Calculated properties

Formula & Symmetry & Case & Theory & Result \\
\hline
Cu$_2$Sn & No. 194 & - & vdW-DF3-opt2 & magnetization M 0.00 Bohr magnetons per atom \\
Pa$_2$Os$_6$B & No. 225 & (331)-oriented surface & DFT-r2SCAN & surface energy σ 2.83 J m-2 \\
SnSi2S6 & C2/c & - & derived from AMSET without the carriers' screening of phonons (r2SCAN's bands fitted to HSE06's, with spin-orbit coupling), and from the phonons' Boltzmann equation (r2SCAN+rVV10) & maximum p-type thermoelectric figure of merit at 600 K (κ$_L$ scaled from 300 K) 0.122 \\
EuCd$_2$I$_6$ & No. 162 & - & r2SCAN+rVV10 & ΔE$_f$ -1.06 eV atom⁻¹ \\
hexagonal BaHfSi3O9 & P-6c2, hexagonal & - & DFT-r2SCAN & crystallographic density D$_x$ 4.54 g/cm³; E$_{hull}$ (compound itself excluded from the hull) -20 meV/atom; energy of cohesion 6.74 eV atom⁻¹ \\
HfZr$_4$N & No. 15 & (20-1)-oriented surface & DFT-r2SCAN & surface energy σ 2.00 J m-2 \\
Ba11Cd8Bi14 & C2/m & - & r2SCAN, with independent particles & extinction coefficient k of the film at 365 nm 2.69; 365 nm refractive index (RI) of the film 2.47 \\
Ti$_3$O$_3$N$_2$ & No. 63 & - & DFT-HSE06 & theoretical band-gap energy 2.78 eV \\